With r2SCAN, we obtain for Pr₃InO (space group Pm-3m) (remark: 4f moments left out) a magnetic moment of 0.0 μ_B/atom.

Calculations on RhO(OH) (space group R3m) with r2SCAN yield a V/N of 9 Å³/atom.

Calculations on K2NiF4-type Rb₂MgF₄ (space group I4/mmm) with r2SCAN+rVV10 yield a density of 4.06 g/cc, an E_hull (compound itself excluded from the hull) of -8 meV per atom and a cohesive energy per atom of 4.42 eV atom⁻¹.

With r2SCAN+rVV10, we obtain for CaMgGe (space group P4/nmm) a magnetic moment of 0.0 μ_B/atom.

With r2SCAN, we obtain for BaIr₂Si₂ (space group I4/mmm) (wavelength: 633, thickness: 10) a mean absorption cross section per unit volume of a small sphere in water at wavelengths from 400 to 700 nm of 17.9 μm² per μm³, a mean absorption cross section per unit volume of a small sphere in water at wavelengths from 700 to 1350 nm of 5.8 μm² per μm³ and a mean interband contribution to Im ε between 800 and 2500 nm of 16.5.

With r2SCAN, we obtain for Ba₃Ga₂Ge₄O₁₄ (space group P321) a density of 5.50 g/cc, an E_hull (compound itself excluded from the hull) of 14 meV per atom and a cohesive energy per atom of 5.24 eV atom⁻¹.

With r2SCAN, we obtain for LiTbMnN₂ (space group P3m1) a density of 6.92 g/cc and an E_hull (compound itself excluded from the hull) of 70 meV per atom.

With r2SCAN, we obtain for Sr₂CaF₆ (space group Immm) a static ε_r of 7.

With r2SCAN, we obtain for cubic Rb₂MnF₆ a largest local moment of 2.44 μ_B, a magnetic polarization J of 0.23 T and an energy of the lowest non-ferromagnetic order relative to the ferromagnetic state of 0.0 meV per magnetic atom.

Calculations on GaSiS (space group R-3m) with r2SCAN+D4 yield a density of 3.37 g/cc and an E_hull (compound itself excluded from the hull) of 25 meV per atom.

Calculations on RbCaRhH₆ (space group R3m) with r2SCAN yield a density of 2.93 g/cc, an E_hull (compound itself excluded from the hull) of 20 meV per atom and a cohesive energy per atom of 2.97 eV atom⁻¹.

With r2SCAN with independent particles and HSE06's gap, at 589 nm, we obtain for Rb₃TeF (space group Pm-3m) an optical birefringence at λ = 589 nm (provided ħω is below the direct bandgap) of 0.000 and a n at 589 nm (for ħω < direct E_g) of 2.00.

Calculations on Zn₂P₂Se₆ (space group R-3) with r2SCAN yield a hole DOS mass of 3.35 m0, a vertical energy spacing from the valence band edge to the next band below of 0.65 eV, a minimum splitting between the top two valence bands near the VBM of 0.34 eV and an avg. intralayer hole eff. mass of 0.50 m0.

Calculations on AgIn₂Te₃I (space group Cm) with r2SCAN yield a density of 5.36 g/cc, an E_hull (compound itself excluded from the hull) of 17 meV per atom and a cohesive energy per atom of 2.69 eV atom⁻¹.

With r2SCAN, we obtain for Th₄SbTe₃ (space group Pm-3m) a width of the photon-energy range with indefinite permittivity of 0.00 eV, a CIELAB chroma C*_ab of 11, a lightness in CIE L*a*b* colour space of 62, an a* of 10, a b* (yellowness/blueness) of 3 and a minimum ħω_p over polarizations of 4.88 eV.

With PBEsol, from the optical spectrum, we obtain for β-Ta₂N (wavelength: 633, thickness: 10) a Drude plasma energy ħω_p of 4.03 eV.